First-principles data

When a surface O atom (bonded to 3 Hf, and to Hf of the adsorbate; 1.2 Å below the adsorbate-free surface's top heavy atom) beside reacted HfCl4 (split into Cl3Hf (on Hf and O) and Cl (on Hf)) on bare a-HfO2 (θ = 0.84 nm⁻²) is calculated with r2SCAN+rVV10 (remark: one small patch, and a learned potential made the glass; other products may be lower), the distance from O to its nearest bonded Hf neighbour is 2.27 Å, the O-Hf bond length (max) is 2.32 Å and the surface–adsorbate O–Hf bond length is 2.15 Å.